Simulation summary

crystal  space group  case  functional  remark  result
Al<sub>6</sub>Sc<sub>2</sub>Zr(10-10) surface  No. 191  19.9-Å-thick slab  HSE06  -  average DOS within approximately ±0.2 eV of the Fermi level 0.348 states/eV per atom
MoN<sub>4</sub>Nb<sub>2</sub>Zr(11-20) surface  No. 156  7.5-Å-thick slab  optPBE-vdW  -  workfunction 4.1 eV
AlHf<sub>2</sub>Zr  No. 123  lead replacing aluminum, 1 in every 8 substituted  vdW-DF-cx  doubtful: it includes the strain energy of another functional's geometry  ΔE<sub>sub</sub> 0.8 eV
GaMg<sub>2</sub>Pt<sub>9</sub>  No. 123  neutral vacancy on the magnesium sublattice, 24-atom simulation cell, with respect to the elemental phases  OFR2  doubtful: it includes the strain energy of another functional's geometry  E<sub>form</sub> 3.4 eV
zirconium monotelluride (ZrTe)  No. 187  tungsten replacing zirconium, 1 in every 18 substituted  HSE06  -  average DOS within approximately ±0.4 eV of the Fermi level 0.295 states/eV per atom
CdIn2GeN4  I-42m  -  HSEsol  -  atomic volume 14 Å3/atom
Cu<sub>2</sub>Ga<sub>2</sub>HfNi<sub>2</sub>Ti  No. 115  neutral gallium-on-titanium antisite, supercell of 32 atoms  r²SCAN  -  average outward movement of the atoms coordinating the defect site -0.055 angstrom; greatest distance moved by any host atom 0.121 angstrom
RbLiTe  P4/nmm  -  PBEsol  -  G<sub>VRH</sub> 11.35 GPa; Hill-averaged Young's modulus 28.53 GPa; c<sub>11</sub> 38.44 GPa; c<sub>12</sub> 8.92 GPa; c<sub>13</sub> 13.11 GPa; c<sub>33</sub> 29.55 GPa